Calculated properties

[r²SCAN] BiNbAg₄Na₂Te₈ (space group Amm2, no. 38) (remark: doubtful: it includes the strain energy of another functional's geometry): E_mix (ref. NaAg₂NbTe₄ and NaAg₂BiTe₄, both I4̄2m) = 4.296 meV per atom